Computed values

An unsupported 1.49-nm-thick nanosheet with (001) faces, made of TiSi2 (space group Fddd) (a < b < c setting, 7 atomic planes, 300 K, I ∥ [100]) was studied in PBEsol on rescaled r2SCAN geometries (remark: not checked against measurements), where its ballistic conductance per width (Fermi level shifted by -0.2 eV) equals 10.2 G₀/nm, its ballistic conductance per width (Fermi level shifted by -0.1 eV) equals 9.35 G₀/nm, its ballistic conductance per width (Fermi level shifted by +0.1 eV) equals 9.22 G₀/nm and its ballistic conductance per width (Fermi level shifted by +0.2 eV) equals 11.5 G₀/nm. An O atom (bonded to 3 Ga; 1.76 Å from the defect) at interstitial H (charge -1; as a hydroxyl; nearest metals Ga at 2.4 Å, Ga at 2.4 Å, Ga at 2.5 Å, Ga at 2.8 Å and Ga at 3.2 Å) in Ga2O3 in the amorphous phase was studied in LAK on r2SCAN geometries (remark: such values missed their lab check; a learned potential made the glass; metals trap two of the electrons, and in HSE06 such forms are almost never as stable as charge +1; includes a lasting rearrangement of the glass), where its quadrupole coupling C_Q of ¹⁷O equals -4.32 MHz. Bis(ethylcyclopentadienyl)ruthenium adsorbed on a full inhibitor layer of 1-hexyne (bound by BuCCH → C6H9* + ½ H2; 5.6 per nm²), less one molecule per cell, on TiN(100) (clean surface) (1.78 nm² surface unit cell) was studied in r2SCAN+rVV10 (remark: not checked against measurements; its electronic state is in doubt), where its molecular adsorption energy (negative if bound) equals -0.70 eV. near-interfacial oxygen vacancy in the HfO2/Si(001) system (5.2 Å deep in a-HfO2 on the lower Si(001) face, interface 2, 3 Hf neighbours) was studied in HSE06 hybrid DFT (remark: one site in one model), where its net spin moment (charge state 0) equals 0.00 μB and its shortest distance across the vacancy, Hf-Hf (charge state 0) equals 3.25 Å. Within B3LYP-D4/C-PCM with 12 explicit outer waters, aqueous [PdCl3(H2O)]⁻ (square planar, singlet) is found to have a mean bond length from Pd to Cl of 2.338 Å, a mean bond length from Pd to water of 2.077 Å, a number of hydrogen bonds donated to the outer waters of 2 and a number of hydrogen bonds accepted from the outer waters of 5. The reaction BuSH → SBu* + H* (by S-H scission, opening one of the surface's Si-O bonds; BuSH = butanethiol) on non-crystalline SiO2 with an areal fluorine density of 4.1 atoms nm⁻² (1.45 nm² supercell, gas pressure 10 Pa) was studied in transition-state theory on HSE06-D3(BJ)//r2SCAN+rVV10 (remark: r2SCAN+rVV10 missed its lab check on sticking probabilities; an unconfirmed saddle; one patch of a glass that a learned potential made; the slab has a lower form; with estimated vibrations), where its Arrhenius activation energy of the reaction from the adsorbed state (250 °C) equals 1.67 eV, its log10 of the rate constant of the reaction from the adsorbed state in s⁻¹ (250 °C) equals -3.7, its log10 of the reverse rate constant in s⁻¹ (250 °C) equals 0.7 and its log10 of the forward rate per site in s⁻¹, ignoring the reverse reaction (250 °C) equals -10.5. Interstitial C in diamond cubic Si (space group Fd-3m) (charge -1, spin 1/2, about Cs symmetry, nucleus: Si with 1 C at 1.81 Å and 3 Si at 2.32 to 2.44 Å, 2.71 Å from the atom with the most spin) was studied in PBEsol on HSE06 geometries (remark: the isotropic part lacks core polarization), where its isotropic ²⁹Si hyperfine coupling a equals -40.0 MHz and its axial ²⁹Si hyperfine coupling b (A∥ = a + 2b) equals -0.41 MHz. Within r2SCAN meta-GGA, a vacancy–Si defect pair (v(C)–Si(C)) in 4H-SiC (4H stacking, Q = 0 e, at C positions with 4-fold (1.89 Å) and 4-fold (1.88–1.90 Å) Si coordination) (remark: such values missed their lab check; the frozen core may make Si's shifts 10 to 20% too large) is found to have an initial-state Si 2p binding-energy shift from the perfect crystal (one atom 1.4 Å from the defect's centre, the lower in value of 2 sorts there) of -2.34 eV, an initial-state Si 2p binding-energy shift from the perfect crystal (one atom 1.4 Å from the defect's centre, the higher in value of 2 sorts there) of -0.52 eV, an initial-state Si 2p binding-energy shift from the perfect crystal (mean over 2 atoms 2.3 Å from the defect's centre) of 0.22 eV, an initial-state Si 2p binding-energy shift from the perfect crystal (mean over 2 atoms 2.7 Å from the defect's centre) of -0.54 eV, an initial-state Si 2p binding-energy shift from the perfect crystal (one atom 3.1 Å from the defect's centre) of 0.16 eV and an initial-state Si 2p binding-energy shift from the perfect crystal (one atom 3.5 Å from the defect's centre) of -0.38 eV. The reaction N-H* + SiMe3(OMe) → N-SiMe3* + MeOH (first ligand exchange) on β-Si3N4(0001) with 6.0 NH2 and 6.0 NH per nm² (1.50 nm² cell) was studied in RPBE//r2SCAN+rVV10 (remark: r2SCAN+rVV10 missed its lab check on barriers), where its activation barrier (from the adsorbed state) equals 2.01 eV, its transition-state energy (relative to the separated reactants) equals 2.22 eV, its reverse barrier (from the adsorbed products) equals 1.18 eV and its overall barrier (largest rise from any state to a later one, desorption included) equals 2.22 eV. Within r2SCAN with semicore states, a Zn atom (bonded to 4 O at 1.92 to 2.03 Å) in low-density non-crystalline InGaZnO4 (mass density 5.53 g/cm³) (pristine structure from quench run 8) (remark: such values missed their lab check; a learned potential made the glass) is found to have a quadrupole coupling C_Q of ⁶⁷Zn of 9.1 MHz. Within optB88-vdW//rev-vdW-DF2, acac ligand loss from Al(CH3CH(CH2)CH3)2(acac)* to give Al(CH3CH(CH2)CH3)2* and acac* on the Al/Co termination of CoAl(110) (acac: acetylacetonate) (remark: this method puts whole depositions too far uphill) is found to have a reaction energy (each species adsorbed separately) of 0.27 eV. Within TASK on r2SCAN geometries, SiGe:C (F-43m, N_C = 7.3×10²⁰ cm⁻³, 3.12% of Ge sites) (non-SOC calculation, ordered alloy host at its undoped r2SCAN lattice constants, periodic neutral impurity array) (remark: not checked against measurements) is found to have a shift of the valence band edge on doping (aligned at the host's cores) of -0.017 eV, a spectral weight kept by the valence band edge of 96 %, a share of the valence band edge on C of 1.2 %, a shift of the conduction band edge on doping (aligned at the host's cores) of -0.063 eV, a spectral weight kept by the conduction band edge of 81 % and a share of the conduction band edge on C of 1.9 %.